{"compound": "tetragonal Br1 Li1 O2", "space_group": "No. 138", "system": "-2.4% biaxial strain parallel to (001)", "method": "LDA", "remark": "doubtful: it relaxed to a cell whose proportions differ from the given one's by over 8%", "volume per atom [Å3/atom]": 12}